Computed values

In experiments on V2O3 (R-3c), the ordered moment is 1.2 μB (for V). Calculations on corundum-type vanadium sesquioxide in R-3c with vdW-DF2 yield a D(E) averaged from about 0.4 eV below to about 0.4 eV above E_F of 0.717 states/eV per atom, a DOS spin polarization near E_F of 83.14 % and a maximum local spin moment of 1.881 μB.

Calculations on a rhenium dopant on a platinum site (RePt) (10-fold site) in Ge2Pt3 in Cmcm (with 8.33% rhenium) with DFT-PBEsol yield a D(E) averaged from about 0.4 eV below to about 0.4 eV above E_F of 0.426 states/eV per atom.